With DFT-PBEsol, we obtain for Mg3CdN2I2 [Cmm2] (+2.4% uniaxial strain along [010]) an energy difference ΔE with respect to the unstrained lattice of 3.942 meV per atom and an applied uniaxial stress (σ > 0 for tension) of 2.388 GPa.
With DFT-PBE, we obtain for Nb2CN [P4/mmm] a mean density of states in a window of roughly ±0.2 eV centred on EF of 0.453 states/eV per atom and a mean Fermi speed of 7.610 10⁵ m/s.
With DFT-PBEsol, we obtain for sulvanite-type copper tantalum selenide (+0.8% uniaxial strain along [111]) a computed direct band gap of 1.949 eV.
Calculations on Al6P5As [P-4m2] with DFT-PBEsol yield a cell volume per atom of 20.8 A^3/atom.